MgInGaO4 (magnesium indium gallium oxide) (space group Imma, #74) by DFT-LDA -> mean electron effective mass 0.26 electron masses
CsCl-type RbBr (space group Pm-3m, #221), uniaxial strain ∥ [110]: +0.75% by PW91 -> mean electron effective mass 0.31 electron masses